Compound; Case; Theory; Remark; O character of the CBM [%]; CB edge exchange splitting (minority spin minus majority spin) [eV]
4H-SiC (P63mc) with O on 1.56% of the Si sites (7.6×10²⁰ cm⁻³); periodic array of neutral dopants, site beside 4 C (hexagonal), at the undoped r2SCAN lattice, site symmetry m, no spin-orbit coupling; r2SCAN; "not checked against measurements; another form is close in energy, and other methods may prefer it"; 0.5; 0.011